Simulation summary

Calculations on tetragonal Tl3Cd2Cl7 (space group I4/mmm) with SevenNet-0 (machine-learned potential) yield a mean atomic volume of 30.6 Å³ per atom.
Calculations on tetragonal NaBTiO4 (space group I-4) with MACE-MPA-0 (machine-learned potential) yield a mean atomic volume of 13.1 Å³ per atom.
With optB88-vdW, we obtain for TaAg2Cu3 (space group P4mm) a mean atomic volume of 15.2 Å³ per atom.
Calculations on monoclinic HfTe2 (space group C2/m) with rVV10 yield a mean atomic volume of 31.4 Å³ per atom.